First-principles data

Task: estimate the isotropic Eliashberg theory in r2SCAN result for B2 NiSi (Pm-3m).
Answer: superconducting temperature by isotropic Eliashberg theory 0.8 K

Task: estimate the r2SCAN, with independent particles result for ThRhCd2 (Fm-3m).
Answer: film's extinction coefficient k at 193 nm 1.83 and film's refractive index n at 193 nm 1.67